Formula  Space group  System  Theory  Remark  Result
tetragonal Rb3PdH5  P4/mbm  missing H atom, 2b (0, 0, 0.5)  r2SCAN with HSE06 band edges  further charges may be stable  unpaired electrons (charge +1) 0.00; unpaired electrons (charge 0) 1; unpaired electrons (charge -1) 0.00
orthorhombic HfTi2O(110)  Cmmm  terminated by half a layer of O over Ti  r²SCAN  -  work function 3.7 eV
tetragonal zircon BiVO4  I41/amd  Cl on O's site  HSE06  further charges may be stable  transition level above valence band (+1/0) 2.39 eV; transition level below conduction band (+1/0) 1.35 eV
monoclinic PdSiTe4  C2/m  -  r2SCAN+rVV10  -  volume 26 Å³ per atom
α-quartz SiO2  P3221  B on Si's site next to interstitial F  r²SCAN  B_Si–F_i(0) can rearrange into a lower defect; B_Si–F_i can rearrange into a lower defect; F_i can rearrange into a lower defect  binding energy (positive if they attract) (B_Si(0) + F_i(0) → B_Si–F_i(0)) 2.27 eV
rhombohedral CdInAsS  R3m  missing Cd atom  r2SCAN+rVV10 with HSE06 band edges  further charges may be stable  zero phonon line (electron capture at charge -1) 0.38 eV; relaxation energy (electron capture at charge -1) 0.66 eV; mean phonon energy (electron capture at charge -1) 15 meV; lower bound on the Huang Rhys factor (electron capture at charge -1) 43.1; classical barrier to nonradiative capture (electron capture at charge -1) 0.03 eV
CsBa2Ta3O10  P4/mmm  Ta vacancy, site 1d at 0.5 0.5 0.5  r2SCAN with HSE06 band edges  -  transition level above valence band (-1/-4) 1.37 eV; transition level below conduction band (-1/-4) 2.01 eV; transition level above valence band (-4/-5) 1.60 eV; transition level below conduction band (-4/-5) 1.78 eV
InP  F-43m  Ga migration by the vacancy mechanism, zinc-blende, on In's site, paired with a vacancy of In, charge -3  r²SCAN  -  migration barrier (in all three dimensions) 2.27 eV; top of the highest hop in which the guest moves 2.27 eV
orthorhombic CsSmSiS4  P212121  missing Sm atom, growth conditions most conducive to defect formation  r2SCAN+rVV10 with HSE06 band edges  further charges may be stable  formation energy with Fermi level at valence band top (charge +3) 1.24 eV; formation energy with Fermi level at valence band top (charge +2) 1.17 eV; formation energy with Fermi level at valence band top (charge +1) 1.42 eV; formation energy with Fermi level at valence band top (charge 0) 2.56 eV; formation energy with Fermi level at valence band top (charge -1) 3.51 eV; formation energy with Fermi level at valence band top (charge -3) 7.85 eV
wurtz-kesterite Li2ZnSnSe4  -  missing Sn atom  HSE06  -  transition level above valence band (-2/-3) 2.53 eV; transition level below conduction band (-2/-3) 0.04 eV
sapphire (Al2O3)  -  Ca at the Al position complexed with a missing O atom  r²SCAN  -  transition level above valence band (+2/+1) -0.20 eV; transition level above valence band (+1/0) 3.18 eV; transition level above valence band (0/-1) 4.25 eV
triclinic MnNbF6(011)  P-1  terminated by half a layer of F over 2 F and MnNb  r2SCAN+U  -  outer atoms move out from slab middle (F) -0.06 Å